{"compound": "the reaction CH3CH2CHC* → CH3CHCHC* + H* on Si-terminated C54-TiSi2(111)", "method": "r2SCAN+rVV10//rev-vdW-DF2", "remark": "not checked against measurements", "reaction energy with each species adsorbed separately [eV]": 0.28}
{"compound": "wurtzite CoO(0001) with 5.7 bridging OH per nm² (a model of cobalt's native oxide)", "system": "reaction Hf(OiPr)4 → Hf(OiPr)3* + OiPr* (Hf(OiPr)4 = tetraisopropoxohafnium), 1.40 nm² cell", "method": "HSE06-D3(BJ)//r2SCAN+rVV10", "remark": "not checked against measurements", "reaction energy from the separated reactants to the adsorbed products [eV]": -2.28}
{"compound": "CH2C* → CH2* + C* on Si-terminated CoSi2(111)", "method": "RPBE//rev-vdW-DF2", "remark": "not checked against measurements; the surface itself rearranges", "reaction energy with each species adsorbed separately [eV]": 1.05}
{"compound": "the reaction SiCl2SiCl3* → SiCl3* + SiCl2* on Co/Si-terminated CoSi(100)", "method": "rev-vdW-DF2", "remark": "not checked against measurements; an adsorbate has partly split", "reaction energy with each species adsorbed separately [eV]": -0.27}
{"compound": "H-passivated Si0.75Ge0.25(001) with a 2×1 reconstruction", "system": "reaction H* + H* → H2(g) (recombinative desorption) at the two atoms of one dimer (Si-H and Si-H), 2.41 nm² cell", "method": "RPBE//r2SCAN+rVV10", "remark": "not checked against measurements; one random arrangement of the alloy", "reaction energy to the separated products [eV]": 1.80, "ΔE_rxn (adsorbed products, before desorption) [eV]": 1.82, "energy cost of desorbing the gaseous product from the surface [eV]": -0.02}
{"compound": "clean Ru(0001)", "system": "reaction HfCp(NMe2)3 → C11H22HfN3* + H* (by C-H scission; HfCp(NMe2)3 = (cyclopentadienyl)tris(dimethylamido)hafnium) at a full inhibitor layer of trimethylamine (bound by NMe3 → C3H8N* + ½ H2; 3.2 per nm²), 1.57 nm² cell", "method": "rev-vdW-DF2//r2SCAN+rVV10", "remark": "not checked against measurements; the inhibitors move aside, over an unknown barrier", "reaction energy from the separated reactants to the adsorbed products [eV]": 0.38}
{"compound": "amorphous SiO2 with 4.1 OH per nm²", "system": "reaction O-H* + Ru(EtCp)2 → O-Ru(EtCp)* + EtCpH (Ru(EtCp)2 = bis(ethylcyclopentadienyl)ruthenium) at a full inhibitor layer of CF3COOH (bound by CF3COOH + OH* → C2O2F3* + H2O; 3.4 per nm²), 1.45 nm² cell", "method": "rev-vdW-DF2//r2SCAN+rVV10", "remark": "not checked against measurements; one patch of a glass that a learned potential made; the slab has a lower form", "reaction energy from the separated reactants to the adsorbed products [eV]": 1.79}
{"compound": "amorphous Al2O3 with 7.2 OH/nm²", "system": "reaction OH* + OctSH → C8H17S* + H2O (OctSH = 1-octanethiol), 2.22 nm² cell", "method": "r2SCAN+rVV10", "remark": "not checked against measurements; one patch of a glass that a learned potential made; the slab has a lower form", "reaction energy from the separated reactants to the adsorbed products [eV]": -0.48, "reaction energy from the separated reactants to the separated products [eV]": -0.03, "ΔEr for non-interacting reactants going to non-interacting products, with the surface annealed [eV]": -0.17, "reaction energy for desorption of the gaseous product [eV]": 0.45}
{"compound": "amorphous Si3N4 with 4.3 NH2 and 4.3 NH per nm², carrying the product of Ru(dmbd)(CO)3 → Ru(dmbd)(CO)2* + CO", "system": "reaction Ru(dmbd)(CO)2* + H2 → Ru(dmbd)(CO)(H2)* + CO (with the co-reactant's H-H bond parted), 1.16 nm² cell", "method": "rev-vdW-DF2//r2SCAN+rVV10", "remark": "not checked against measurements; its edge-sharing tetrahedra may be unusually reactive; one patch of a glass that a learned potential made; the slab has a lower form", "reaction energy from the separated reactants to the adsorbed products [eV]": 1.33, "reaction energy from the separated reactants to the separated products [eV]": 1.38, "reaction energy for desorption of the gaseous product [eV]": 0.05}
{"compound": "otherwise H-passivated GaN(0001) slab in which one Al replaces the nearest like top-layer atom not bonded to the reactive site", "system": "reaction NH2* + H* → NH3(g) (recombinative desorption) at two neighbouring top atoms (Ga-NH2 and Ga-H), H on three top atoms in four, 1.05 nm² cell", "method": "r2SCAN+rVV10", "remark": "not checked against measurements; the surface rearranged as it relaxed", "reaction energy to the separated products [eV]": 2.87, "ΔE_rxn (adsorbed products, before desorption) [eV]": 1.11, "energy cost of desorbing the gaseous product from the surface [eV]": 1.76}
{"compound": "*CH2N → *CH2 + *N on Al3Ta(110) (Al-terminated)", "method": "optB88-vdW//rev-vdW-DF2", "remark": "not checked against measurements", "reaction energy with each species adsorbed separately [eV]": -0.25}
{"compound": "amorphous HfO2 with 6.7 OH/nm²", "system": "reaction O-H* + HfCp2Cl2 → O-Hf(C5H5)2Cl* + HCl (HfCp2Cl2 = dichlorobis(cyclopentadienyl)hafnium) at a full inhibitor layer of butanethiol (bound by BuSH + OH* → C4H9S* + H2O; 3.3 per nm²), less one molecule per cell,, 1.19 nm² cell", "method": "ωB97M-V//r2SCAN+rVV10", "remark": "not checked against measurements; one patch of a glass that a learned potential made", "reaction energy from the separated reactants to the separated products [eV]": -0.24}
{"compound": "Si(111) with one Cl on each top Si atom", "system": "etch step (*Si)3SiCl + HCl(g) → (*Si)2SiCl2 + *SiH (HCl breaking the Si-Si back bond), 1.15 nm² cell", "method": "RPBE//r2SCAN+rVV10", "remark": "not checked against measurements; other bonds change too", "reaction energy relative to the separated reactants [eV]": 2.06}
{"compound": "Cu2O(100) slab with 5.6 bridge-bonded OH per nm² (native Cu oxide model)", "system": "reaction Ru(tmm)(CO)3 → Ru(tmm)(CO)2* + CO (Ru(tmm)(CO)3 = tricarbonyl(trimethylenemethane)ruthenium) at a full inhibitor layer of acetylacetone (enol) (bound by Hacac + OH* → C5H7O2* + H2O; 2.8 per nm²), less one molecule per cell,, 1.43 nm² cell", "method": "optB88-vdW//r2SCAN+rVV10", "remark": "not checked against measurements", "reaction energy from the separated reactants to the adsorbed products [eV]": 0.53, "reaction energy from the separated reactants to the separated products [eV]": 0.69}
{"compound": "amorphous Ta2O5 with 4.7 OH/nm²", "system": "reaction C5H13O2Si* + H* → C3H8 + C2H6O2Si* at a full inhibitor layer of trimethoxy(propyl)silane (bound by Si(nPr)(OMe)3 + H* → SiC5H13O2* + CH4O; 1.6 per nm²), 1.27 nm² cell", "method": "r2SCAN+rVV10", "remark": "this method missed its lab check on layers' densities and losses; one patch of a glass that a learned potential made; the gaseous product is hardly bound there; the slab has a lower form", "reaction energy before product desorption [eV]": 1.32}
{"compound": "CH2C(C)O* + O* → CHC(C)O* + OH* on Mo(110)", "method": "r2SCAN+rVV10//rev-vdW-DF2", "remark": "not checked against measurements", "reaction energy with each species adsorbed separately [eV]": 1.19}
{"compound": "cleavage of oxygen from surface-bound CH3CCHC(CH2)O, with CH3CCHCCH2 and O both staying adsorbed, on θ-CuAl2(001) terminated by aluminum", "method": "r2SCAN+rVV10//rev-vdW-DF2", "remark": "not checked against measurements", "reaction energy with each species adsorbed separately [eV]": -1.30}
{"compound": "step in which adsorbed AlH(CH3)2 and adsorbed ScCl3 react to give adsorbed AlH(CH3)2Cl and adsorbed ScCl2 on Al/Sc-terminated Al3Sc(111)", "method": "rev-vdW-DF2", "remark": "this method puts whole depositions too far uphill", "reaction energy with each species adsorbed separately [eV]": 0.74}
{"compound": "Si0.5Ge0.5(100)-(2×1), with one H on each dimer atom", "system": "etch step (*Ge)(*Si)SiH2 + H(g) → (*Si)SiH3 + *Ge• (H• breaking the Si-Ge back bond, from the Si side; once the site has reacted with 1 H2), at a site where one Si atom starts bonded to H at 1.49, H at 1.49, Si at 2.35, Ge at 2.39 Å, 1.22 nm² cell", "method": "r2SCAN+rVV10", "remark": "not checked against measurements; one random arrangement of the alloy", "reaction energy relative to the separated reactants [eV]": -1.18}
{"compound": "Co(CH2CHCH2)* + O* → Co(CH2CHCH)* + OH* on Co(0001)", "method": "RPBE//rev-vdW-DF2", "remark": "this method puts whole depositions too far uphill", "reaction energy with each species adsorbed separately [eV]": 0.38}
{"compound": "reaction SiO* → O* + Si* on Si-terminated Mo5Si3(110)", "method": "RPBE//rev-vdW-DF2", "remark": "not checked against measurements", "reaction energy with each species adsorbed separately [eV]": -0.26}
{"compound": "TaBr5(a) + Si(a) → TaBr4(a) + SiBr(a) on TaSi2(10-12) (Si-terminated)", "method": "rev-vdW-DF2", "remark": "this method puts whole depositions too far uphill", "reaction energy with each species adsorbed separately [eV]": -0.66}
{"compound": "the reaction CH2CC* → CH2* + C2* on Cu(111)", "method": "rev-vdW-DF2", "remark": "not checked against measurements", "reaction energy with each species adsorbed separately [eV]": 1.42}
{"compound": "Ir–F bond scission in IrF* to give Ir* and F* on B-modified Ir(211) (16.4 B adatoms per nm²)", "system": "1.09 nm² cell", "method": "RPBE//rev-vdW-DF2", "remark": "this method puts whole depositions too far uphill; the surface itself rearranges; an adsorbed state may be short-lived", "reaction energy with each species adsorbed separately [eV]": -0.86}